{"compound": "gaseous Si(OH)(OtBu)2", "system": "name: bis(tert-butoxo)(hydroxo)silicon", "method": "binary-encounter-Bethe (BEB) theory on G0W0 levels//ωB97X-D3(BJ)", "remark": "not checked against measurements", "electron-impact total ionization cross section (TICS) at 8 eV [Å²]": 0.0428, "electron-impact total ionization cross section (TICS) at 10 eV [Å²]": 0.282, "electron-impact total ionization cross section (TICS) at 12 eV [Å²]": 0.861, "electron-impact total ionization cross section (TICS) at 15 eV [Å²]": 3.56, "electron-impact total ionization cross section (TICS) at 20 eV [Å²]": 10.5, "electron-impact total ionization cross section (TICS) at 30 eV [Å²]": 20.8}
{"compound": "gaseous W(OMe)", "system": "name: methoxotungsten", "method": "binary-encounter-Bethe (BEB) theory on G0W0 levels//ωB97X-D3(BJ)", "remark": "not checked against measurements; a ground state's spin is unsure", "electron-impact total ionization cross section (TICS) at 8 eV [Å²]": 0.426, "electron-impact total ionization cross section (TICS) at 10 eV [Å²]": 1.73, "electron-impact total ionization cross section (TICS) at 12 eV [Å²]": 2.90, "electron-impact total ionization cross section (TICS) at 15 eV [Å²]": 4.60, "electron-impact total ionization cross section (TICS) at 20 eV [Å²]": 7.01, "electron-impact total ionization cross section (TICS) at 30 eV [Å²]": 9.93}
{"compound": "gaseous HfH(NMe2)2", "system": "name: bis(dimethylamido)hydridohafnium", "method": "binary-encounter-Bethe (BEB) theory on G0W0 levels//ωB97X-D3(BJ)", "remark": "not checked against measurements", "electron-impact total ionization cross section (TICS) at 8 eV [Å²]": 0.575, "electron-impact total ionization cross section (TICS) at 10 eV [Å²]": 1.54, "electron-impact total ionization cross section (TICS) at 12 eV [Å²]": 3.04, "electron-impact total ionization cross section (TICS) at 15 eV [Å²]": 5.62, "electron-impact total ionization cross section (TICS) at 20 eV [Å²]": 10.7, "electron-impact total ionization cross section (TICS) at 30 eV [Å²]": 17.6}
{"compound": "gaseous Ru(CO)4(PMe3)", "system": "name: tetracarbonyl(trimethylphosphine)ruthenium", "method": "binary-encounter-Bethe (BEB) theory on G0W0 levels//ωB97X-D3(BJ)", "remark": "not checked against measurements", "electron-impact total ionization cross section (TICS) at 8 eV [Å²]": 0.122, "electron-impact total ionization cross section (TICS) at 10 eV [Å²]": 0.972, "electron-impact total ionization cross section (TICS) at 12 eV [Å²]": 2.21, "electron-impact total ionization cross section (TICS) at 15 eV [Å²]": 4.36, "electron-impact total ionization cross section (TICS) at 20 eV [Å²]": 10.8, "electron-impact total ionization cross section (TICS) at 30 eV [Å²]": 20.6}
{"compound": "gaseous TiCl(OMe)2", "system": "name: chlorodimethoxotitanium", "method": "binary-encounter-Bethe (BEB) theory on G0W0 levels//ωB97X-D3(BJ)", "remark": "not checked against measurements", "electron-impact total ionization cross section (TICS) at 8 eV [Å²]": 0.00287, "electron-impact total ionization cross section (TICS) at 10 eV [Å²]": 0.112, "electron-impact total ionization cross section (TICS) at 12 eV [Å²]": 0.616, "electron-impact total ionization cross section (TICS) at 15 eV [Å²]": 2.52, "electron-impact total ionization cross section (TICS) at 20 eV [Å²]": 6.10, "electron-impact total ionization cross section (TICS) at 30 eV [Å²]": 11.3}
{"compound": "gaseous NbO(OMe)", "system": "name: methoxooxoniobium", "method": "binary-encounter-Bethe (BEB) theory on Hartree-Fock orbitals with an ωB97M-V threshold", "remark": "not checked against measurements", "electron-impact total ionization cross section (TICS) at 8 eV [Å²]": 0.0906, "electron-impact total ionization cross section (TICS) at 10 eV [Å²]": 0.592, "electron-impact total ionization cross section (TICS) at 12 eV [Å²]": 1.04}
{"compound": "gaseous V(NMe2)2", "system": "name: bis(dimethylamido)vanadium", "method": "binary-encounter-Bethe (BEB) theory on Hartree-Fock orbitals with an ωB97M-V threshold", "remark": "not checked against measurements", "electron-impact total ionization cross section (TICS) at 8 eV [Å²]": 0.151, "electron-impact total ionization cross section (TICS) at 10 eV [Å²]": 0.745}
{"compound": "gaseous HfCl(OMe)", "system": "name: chloro(methoxo)hafnium", "method": "binary-encounter-Bethe (BEB) theory on G0W0 levels//ωB97X-D3(BJ)", "remark": "not checked against measurements; the spin-orbit correction may lower a closed shell slightly too much", "electron-impact total ionization cross section (TICS) at 8 eV [Å²]": 0.319, "electron-impact total ionization cross section (TICS) at 10 eV [Å²]": 1.13, "electron-impact total ionization cross section (TICS) at 12 eV [Å²]": 1.91, "electron-impact total ionization cross section (TICS) at 15 eV [Å²]": 3.88, "electron-impact total ionization cross section (TICS) at 20 eV [Å²]": 6.85, "electron-impact total ionization cross section (TICS) at 30 eV [Å²]": 10.6}
{"compound": "gaseous TaCl2(OEt)", "system": "name: dichloro(ethoxo)tantalum", "method": "binary-encounter-Bethe (BEB) theory on G0W0 levels//ωB97X-D3(BJ)", "remark": "not checked against measurements; spin-contaminated", "electron-impact total ionization cross section (TICS) at 8 eV [Å²]": 0.502, "electron-impact total ionization cross section (TICS) at 10 eV [Å²]": 1.22, "electron-impact total ionization cross section (TICS) at 12 eV [Å²]": 1.81, "electron-impact total ionization cross section (TICS) at 15 eV [Å²]": 4.11, "electron-impact total ionization cross section (TICS) at 20 eV [Å²]": 8.52, "electron-impact total ionization cross section (TICS) at 30 eV [Å²]": 14.4}
{"compound": "gaseous MoCp2(NH2)", "system": "name: amidobis(cyclopentadienyl)molybdenum", "method": "binary-encounter-Bethe (BEB) theory on G0W0 levels//ωB97X-D3(BJ)", "remark": "not checked against measurements", "electron-impact total ionization cross section (TICS) at 8 eV [Å²]": 1.41, "electron-impact total ionization cross section (TICS) at 10 eV [Å²]": 3.14, "electron-impact total ionization cross section (TICS) at 12 eV [Å²]": 5.55, "electron-impact total ionization cross section (TICS) at 15 eV [Å²]": 9.81, "electron-impact total ionization cross section (TICS) at 20 eV [Å²]": 17.2, "electron-impact total ionization cross section (TICS) at 30 eV [Å²]": 27.2}
{"compound": "gaseous TiH2", "system": "name: titanium dihydride", "method": "binary-encounter-Bethe (BEB) theory on G0W0 levels//ωB97X-D3(BJ)", "remark": "not checked against measurements", "electron-impact total ionization cross section (TICS) at 8 eV [Å²]": 0.0184, "electron-impact total ionization cross section (TICS) at 10 eV [Å²]": 0.300, "electron-impact total ionization cross section (TICS) at 12 eV [Å²]": 1.06, "electron-impact total ionization cross section (TICS) at 15 eV [Å²]": 2.21, "electron-impact total ionization cross section (TICS) at 20 eV [Å²]": 3.58, "electron-impact total ionization cross section (TICS) at 30 eV [Å²]": 4.98}
{"compound": "gaseous AlMe(NHtBu)", "system": "name: (tert-butylamido)(methyl)aluminium", "method": "binary-encounter-Bethe (BEB) theory on G0W0 levels//ωB97X-D3(BJ)", "remark": "not checked against measurements", "electron-impact total ionization cross section (TICS) at 8 eV [Å²]": 0.131, "electron-impact total ionization cross section (TICS) at 10 eV [Å²]": 0.711, "electron-impact total ionization cross section (TICS) at 12 eV [Å²]": 1.53, "electron-impact total ionization cross section (TICS) at 15 eV [Å²]": 3.83, "electron-impact total ionization cross section (TICS) at 20 eV [Å²]": 8.75, "electron-impact total ionization cross section (TICS) at 30 eV [Å²]": 15.5}
{"compound": "gaseous SnH2(NCMe)", "system": "name: (acetonitrile)dihydridotin", "method": "binary-encounter-Bethe (BEB) theory on G0W0 levels//ωB97X-D3(BJ)", "remark": "not checked against measurements", "electron-impact total ionization cross section (TICS) at 8 eV [Å²]": 0.222, "electron-impact total ionization cross section (TICS) at 10 eV [Å²]": 1.21, "electron-impact total ionization cross section (TICS) at 12 eV [Å²]": 2.43, "electron-impact total ionization cross section (TICS) at 15 eV [Å²]": 4.10, "electron-impact total ionization cross section (TICS) at 20 eV [Å²]": 6.79, "electron-impact total ionization cross section (TICS) at 30 eV [Å²]": 10.2}
{"compound": "gaseous Mo(OMe)3", "system": "name: trimethoxomolybdenum", "method": "binary-encounter-Bethe (BEB) theory on G0W0 levels//ωB97X-D3(BJ)", "remark": "not checked against measurements", "electron-impact total ionization cross section (TICS) at 8 eV [Å²]": 0.0270, "electron-impact total ionization cross section (TICS) at 10 eV [Å²]": 0.496, "electron-impact total ionization cross section (TICS) at 12 eV [Å²]": 1.47, "electron-impact total ionization cross section (TICS) at 15 eV [Å²]": 3.45, "electron-impact total ionization cross section (TICS) at 20 eV [Å²]": 7.77, "electron-impact total ionization cross section (TICS) at 30 eV [Å²]": 13.9}
{"compound": "gaseous InH(NMe3)", "system": "name: hydrido(trimethylamine)indium", "method": "binary-encounter-Bethe (BEB) theory on G0W0 levels//ωB97X-D3(BJ)", "remark": "not checked against measurements", "electron-impact total ionization cross section (TICS) at 8 eV [Å²]": 0.481, "electron-impact total ionization cross section (TICS) at 10 eV [Å²]": 1.41, "electron-impact total ionization cross section (TICS) at 12 eV [Å²]": 2.41, "electron-impact total ionization cross section (TICS) at 15 eV [Å²]": 4.13, "electron-impact total ionization cross section (TICS) at 20 eV [Å²]": 7.57, "electron-impact total ionization cross section (TICS) at 30 eV [Å²]": 12.5}
{"compound": "gaseous Hf(OiPr)", "system": "name: isopropoxohafnium", "method": "binary-encounter-Bethe (BEB) theory on Hartree-Fock orbitals with an ωB97M-V threshold", "remark": "not checked against measurements; its ionization threshold is unsure", "electron-impact total ionization cross section (TICS) at 8 eV [Å²]": 1.38, "electron-impact total ionization cross section (TICS) at 10 eV [Å²]": 2.91, "electron-impact total ionization cross section (TICS) at 12 eV [Å²]": 4.08, "electron-impact total ionization cross section (TICS) at 15 eV [Å²]": 5.77}
{"compound": "gaseous As(iPr)3", "system": "name: triisopropylarsine", "method": "binary-encounter-Bethe (BEB) theory on Hartree-Fock orbitals with an ωB97M-V threshold", "remark": "not checked against measurements", "electron-impact total ionization cross section (TICS) at 8 eV [Å²]": 0.0147, "electron-impact total ionization cross section (TICS) at 10 eV [Å²]": 0.627, "electron-impact total ionization cross section (TICS) at 12 eV [Å²]": 1.57, "electron-impact total ionization cross section (TICS) at 15 eV [Å²]": 3.87, "electron-impact total ionization cross section (TICS) at 20 eV [Å²]": 10.1, "electron-impact total ionization cross section (TICS) at 30 eV [Å²]": 19.3}
{"compound": "gaseous AlHPh", "system": "name: hydrido(phenyl)aluminium", "method": "binary-encounter-Bethe (BEB) theory on G0W0 levels//ωB97X-D3(BJ)", "remark": "not checked against measurements", "electron-impact total ionization cross section (TICS) at 8 eV [Å²]": 0.0568, "electron-impact total ionization cross section (TICS) at 10 eV [Å²]": 0.692, "electron-impact total ionization cross section (TICS) at 12 eV [Å²]": 1.93, "electron-impact total ionization cross section (TICS) at 15 eV [Å²]": 4.30, "electron-impact total ionization cross section (TICS) at 20 eV [Å²]": 8.41, "electron-impact total ionization cross section (TICS) at 30 eV [Å²]": 13.9}
{"compound": "gaseous ZrH(iPr)3", "system": "name: hydridotriisopropylzirconium", "method": "binary-encounter-Bethe (BEB) theory on Hartree-Fock orbitals with an ωB97M-V threshold", "remark": "not checked against measurements", "electron-impact total ionization cross section (TICS) at 8 eV [Å²]": 0.0419, "electron-impact total ionization cross section (TICS) at 10 eV [Å²]": 0.738, "electron-impact total ionization cross section (TICS) at 12 eV [Å²]": 2.14, "electron-impact total ionization cross section (TICS) at 15 eV [Å²]": 4.81, "electron-impact total ionization cross section (TICS) at 20 eV [Å²]": 11.4, "electron-impact total ionization cross section (TICS) at 30 eV [Å²]": 20.8}
{"compound": "gaseous Ge(OH)", "system": "name: hydroxogermanium", "method": "binary-encounter-Bethe (BEB) theory on G0W0 levels//ωB97X-D3(BJ)", "remark": "not checked against measurements", "electron-impact total ionization cross section (TICS) at 8 eV [Å²]": 0.201, "electron-impact total ionization cross section (TICS) at 10 eV [Å²]": 0.656, "electron-impact total ionization cross section (TICS) at 12 eV [Å²]": 1.06, "electron-impact total ionization cross section (TICS) at 15 eV [Å²]": 1.90, "electron-impact total ionization cross section (TICS) at 20 eV [Å²]": 3.18, "electron-impact total ionization cross section (TICS) at 30 eV [Å²]": 4.77}
{"compound": "gaseous P(NH2)(NHtBu)2", "system": "name: aminobis(tert-butylamino)phosphine", "method": "binary-encounter-Bethe (BEB) theory on Hartree-Fock orbitals with an ωB97M-V threshold", "remark": "not checked against measurements", "electron-impact total ionization cross section (TICS) at 8 eV [Å²]": 0.0259, "electron-impact total ionization cross section (TICS) at 10 eV [Å²]": 0.546, "electron-impact total ionization cross section (TICS) at 12 eV [Å²]": 1.36, "electron-impact total ionization cross section (TICS) at 15 eV [Å²]": 3.74, "electron-impact total ionization cross section (TICS) at 20 eV [Å²]": 10.3, "electron-impact total ionization cross section (TICS) at 30 eV [Å²]": 20.4}
{"compound": "gaseous CoCp(CO)(py)", "system": "name: carbonyl(cyclopentadienyl)(pyridine)cobalt", "method": "binary-encounter-Bethe (BEB) theory on Hartree-Fock orbitals with an ωB97M-V threshold", "remark": "not checked against measurements; a ground state's spin is unsure", "electron-impact total ionization cross section (TICS) at 8 eV [Å²]": 0.587, "electron-impact total ionization cross section (TICS) at 10 eV [Å²]": 1.59, "electron-impact total ionization cross section (TICS) at 12 eV [Å²]": 2.79, "electron-impact total ionization cross section (TICS) at 15 eV [Å²]": 4.99, "electron-impact total ionization cross section (TICS) at 20 eV [Å²]": 9.90, "electron-impact total ionization cross section (TICS) at 30 eV [Å²]": 18.1}
{"compound": "gaseous Pd(allyl)", "system": "name: (allyl)palladium", "method": "binary-encounter-Bethe (BEB) theory on G0W0 levels//ωB97X-D3(BJ)", "remark": "not checked against measurements", "electron-impact total ionization cross section (TICS) at 8 eV [Å²]": 0.251, "electron-impact total ionization cross section (TICS) at 10 eV [Å²]": 1.16, "electron-impact total ionization cross section (TICS) at 12 eV [Å²]": 2.45, "electron-impact total ionization cross section (TICS) at 15 eV [Å²]": 4.59, "electron-impact total ionization cross section (TICS) at 20 eV [Å²]": 8.00, "electron-impact total ionization cross section (TICS) at 30 eV [Å²]": 12.5}
{"compound": "gaseous Ni(CO)3(PH3)", "system": "name: tricarbonyl(phosphine)nickel", "method": "binary-encounter-Bethe (BEB) theory on G0W0 levels//ωB97X-D3(BJ)", "remark": "not checked against measurements", "electron-impact total ionization cross section (TICS) at 8 eV [Å²]": 0.00113, "electron-impact total ionization cross section (TICS) at 10 eV [Å²]": 0.476, "electron-impact total ionization cross section (TICS) at 12 eV [Å²]": 1.05, "electron-impact total ionization cross section (TICS) at 15 eV [Å²]": 2.04, "electron-impact total ionization cross section (TICS) at 20 eV [Å²]": 5.17, "electron-impact total ionization cross section (TICS) at 30 eV [Å²]": 10.5}